DFT results

bare Mo(110), C atom (bonded to 2 H, N and C) of intact adsorbed BuNH2, coverage 0.89 per nm² by PBEsol ΔSCF on r2SCAN+rVV10 geometries (remark: its lab check passed, but had no case like this) -> E<sub>B</sub>(C 1s) (E<sub>F</sub> = 0, calibrated to one experimental line) 285.99 eV
α-quartz SiO2(0001) with 9.7 geminal silanols per nm², C atom (in C3H10N, which has no bond to the surface; bonded to 3 H and C) of reacted HNEtMe (turned into C3H10N (with H from the slab, with no bond to the surface)), coverage 0.70 per nm² by r2SCAN ΔSCF on r2SCAN+rVV10 geometries (remark: its lab check passed, but had no case like this; other products may be lower) -> BE(C 1s) relative to E<sub>vac</sub> of the surface prior to adsorption (single-line experimental calibration) 291.11 eV
bare RuAl(110), C atom (bonded to 3 H and Al, and to Ru of the surface) of intact adsorbed AlMe2Cl, coverage 1.00 per nm² by r2SCAN ΔSCF on r2SCAN+rVV10 geometries (remark: its lab check passed, but had no case like this; at best metastable, as a reacted form is lower) -> E<sub>B</sub>(C 1s) (E<sub>F</sub> = 0, calibrated to one experimental line) 283.73 eV
Ru(0001), with a full layer of H in fcc hollows, C atom (in C6H19N2Si, which has no bond to the surface; bonded to 3 H and N; C-N 1.49 Å; one of 3 alike) of reacted SiMe2(NMe2)2 (turned into C6H19N2Si (with H from the slab, with no bond to the surface)), coverage 0.99 per nm² by r2SCAN ΔSCF on r2SCAN+rVV10 geometries (remark: its lab check passed, but had no case like this; other products may be lower; the hole is probably overscreened in this small cell; a charge-transfer final state, so the main line may lie higher) -> E<sub>B</sub>(C 1s) (E<sub>F</sub> = 0, calibrated to one experimental line) 287.28 eV
hydroxyl-covered monoclinic HfO<sub>2</sub>(-111) with OH densities of 2.3 nm⁻² (terminal) and 2.3 nm⁻² (bridging), C atom (bonded to 3 H and C; one of 3 alike) of intact adsorbed GaEt3, surface concentration Γ = 0.76 nm⁻² by r2SCAN ΔSCF on r2SCAN+rVV10 geometries (remark: its lab check passed, but had no case like this) -> BE(C 1s) relative to E<sub>vac</sub> of the surface prior to adsorption (single-line experimental calibration) 289.44 eV
bare α-Al2O3(0001), C atom (bonded to H and 2 C; one of 5 alike) of intact adsorbed benzene, coverage 0.73 per nm² by PBEsol ΔSCF on r2SCAN+rVV10 geometries -> BE(C 1s) relative to E<sub>vac</sub> of the surface prior to adsorption (single-line experimental calibration) 290.41 eV
pristine NiAl(110), C atom (bonded to O and Mo, and to Ni and Al of the surface; one of 2 alike) of intact adsorbed Mo(CO)6, surface concentration Γ = 1.08 nm⁻² by RPBE ΔSCF on r2SCAN+rVV10 geometries (remark: its lab check passed, but had no case like this; at best metastable, as a reacted form is lower) -> E<sub>B</sub>(C 1s) (E<sub>F</sub> = 0, calibrated to one experimental line) 285.37 eV
Ir(111), with a quarter layer of O in fcc hollows (2×2), C atom (bonded to O and Co; one of 6 alike) of intact adsorbed dicobalt hexacarbonyl tert-butylacetylene, coverage 0.98 per nm² by RPBE ΔSCF on r2SCAN+rVV10 geometries (remark: its lab check passed, but had no case like this; at best metastable, as a reacted form is lower) -> E<sub>B</sub>(C 1s) (E<sub>F</sub> = 0, calibrated to one experimental line) 286.31 eV